Computed values

H⁺ dissociation from aqueous [WO(O<sub>2</sub>)<sub>2</sub>(OH)(H<sub>2</sub>O)]⁻ to form [WO(O<sub>2</sub>)<sub>2</sub>(OH)<sub>2</sub>]²⁻, ligand, in any protonation state: peroxide / r2SCAN-D4/SMD//B3LYP-D4 with no outer waters and a literature proton hydration energy (remark: the same calculation in ωB97M-V/SMD missed its lab check; the method's mean absolute error on like measurements is 4.0 log units) / acidity constant pK_a at 25 °C 13.7
the aqueous equilibrium [TiO(OH)3]⁻ + H2O ⇌ [TiO(OH)4]²⁻ + H⁺ / ωB97M-V/C-PCM//B3LYP-D4 with no outer waters and a literature proton hydration energy (remark: the same calculation in ωB97M-V/SMD missed its lab check) / acidity constant pK_a at 25 °C 23.1
the aqueous equilibrium [Pt(NH3)(H2O)3]²⁺ ⇌ [Pt(NH3)(OH)(H2O)2]⁺ + H⁺ / PBE0-D3(BJ)/SMD//B3LYP-D4 with 12 explicit outer waters (remark: the same calculation in ωB97M-V/SMD missed its lab check; the method's mean absolute error on like measurements is 2.2 log units) / acidity constant pK_a at 25 °C 2.3
ionization equilibrium [Mn(OH)<sub>2</sub>(H<sub>2</sub>O)<sub>4</sub>]⁺ ⇌ H⁺ + [Mn(OH)<sub>3</sub>(H<sub>2</sub>O)<sub>3</sub>] in aqueous media / ωB97M-V/SMD//B3LYP-D4 with 12 explicit outer waters (remark: this method missed its lab check; the method's mean absolute error on like measurements is 1.6 log units) / acidity constant pK_a at 25 °C 5.7 / ΔG° of reaction at 25 °C 32.7 kJ mol⁻¹
conversion of aqueous [Ce(C<sub>2</sub>H<sub>3</sub>O<sub>2</sub>)(H<sub>2</sub>O)<sub>7</sub>]²⁺ to [Ce(C<sub>2</sub>H<sub>3</sub>O<sub>2</sub>)(OH)(H<sub>2</sub>O)<sub>5</sub>]⁺ and H⁺ accompanied by loss of one H<sub>2</sub>O, ligand, in any protonation state: acetate / PBE0-D3(BJ)/SMD//B3LYP-D4 with 12 explicit outer waters (remark: the same calculation in ωB97M-V/SMD missed its lab check; the method's mean absolute error on like measurements is 2.2 log units) / acidity constant pK_a at 25 °C 3.4
reaction [Ge(HPO<sub>4</sub>)(OH)<sub>3</sub>]⁻ + H<sub>2</sub>O ⇌ [Ge(HPO<sub>4</sub>)(OH)<sub>4</sub>]²⁻ + H⁺ in aqueous solution, ligand, in any protonation state: phosphate / ωB97M-V/C-PCM//B3LYP-D4 with no outer waters and a literature proton hydration energy (remark: the same calculation in ωB97M-V/SMD missed its lab check) / acidity constant pK_a at 25 °C 8.1
conversion of aqueous [Al(C<sub>2</sub>H<sub>5</sub>NO<sub>2</sub>)(OH)(H<sub>2</sub>O)<sub>4</sub>]²⁺ to [Al(C<sub>2</sub>H<sub>4</sub>NO<sub>2</sub>)(OH)(H<sub>2</sub>O)<sub>3</sub>]⁺ and H⁺ accompanied by loss of one H<sub>2</sub>O, ligand, in any protonation state: glycinate / ωB97M-V/C-PCM//B3LYP-D4 with no outer waters and a literature proton hydration energy (remark: the same calculation in ωB97M-V/SMD missed its lab check) / acidity constant pK_a at 25 °C -3.8
H⁺ release from aqueous [Co(CH<sub>2</sub>N<sub>5</sub>)(H<sub>2</sub>O)<sub>5</sub>]⁺ with elimination of H<sub>2</sub>O to form dissolved [Co(CH<sub>2</sub>N<sub>5</sub>)(OH)(H<sub>2</sub>O)<sub>3</sub>], ligand, in any protonation state: 5-aminotetrazolate / PBE0-D3(BJ)/SMD//B3LYP-D4 with 12 explicit outer waters (remark: the same calculation in ωB97M-V/SMD missed its lab check; the method's mean absolute error on like measurements is 2.2 log units) / acidity constant pK_a at 25 °C 8.1